Calculated properties

Compound  System  Theory  Remark  Result
the reaction AlI3* → AlI2* + I* on Al/Co-terminated CoAl(110) precovered with 6.6 CO per nm²  0.91 nm² cell  r²SCAN+rVV10//rev-vdW-DF2  the same calculation in rev-vdW-DF2 missed its lab check on clean surfaces' barriers; the saddle has no imaginary mode on a rigid slab; the layer rearranges into a higher form than its reference, and a lower one may exist; the slab's lower magnetic state isn't used  activation barrier from the adsorbed reactant 0.49 eV; energy of the transition state relative to the gas-phase reactant -1.20 eV
splitting of Ru(CO)5* into co-products Ru(CO)4* and CO* on the (0001) face of ruthenium  -  optB88-vdW//rev-vdW-DF2  the same calculation in rev-vdW-DF2 missed its lab check; a ligand is bound by another atom than usual; it probably has a faster way to split  activation barrier from the adsorbed reactant 0.01 eV
Ta(CH3OH)(CH3O)4(NH2)* dissociation into Ta(CH3O)4(NH2)* + CH3OH* on the nitrogen-terminated (10-11) surface of ε-TaN  -  r²SCAN+rVV10//rev-vdW-DF2  the same calculation in rev-vdW-DF2 missed its lab check  activation barrier from the adsorbed reactant 0.33 eV
reaction SiH3CH3* → CH3* + SiH3* on Co/Si-terminated CoSi(100) precovered with 0.6 iPr-dad per nm²  1.56 nm² cell, iPr-dad: 1,4-diisopropyl-1,4-diazabutadiene  rev-vdW-DF2  this method missed its lab check on clean surfaces' barriers; an adsorbed state may be short-lived; it may split as it lands; the barrier may be too high, as the path starts above the reactants' lowest state  activation barrier from the adsorbed reactant 1.22 eV